When the (11-20) surface plane of PdNi$_{2}$ in P-3m1 (6.6 Å film) is calculated with vdW-DF-cx (remark: doubtful: it includes the strain energy of another functional's geometry), the surface energy σ is 2.52 J/m².

We ran PET-OMat-S (machine-learned potential) on the (11-20) surface plane of ordered Cd$_{0.5}$Hg$_{0.5}$Se in P3m1 (6.5 Å film) and found that its surface energy σ is 0.18 J/m².

We ran DFT-LDA on the (1 0 1) surface plane of HfWO$_{4}$ in P4/mmm (8.6 Å film) (remark: doubtful: it includes the strain energy of another functional's geometry) and found that its surface energy σ is 1.35 J/m².

We ran DFT (PBE) on the (0 0 1) surface plane of TaNb$_{2}$C$_{3}$ in I4/mmm (13.4 Å film) (remark: doubtful: it includes the strain energy of another functional's geometry) and found that its surface energy σ is 1.41 J/m².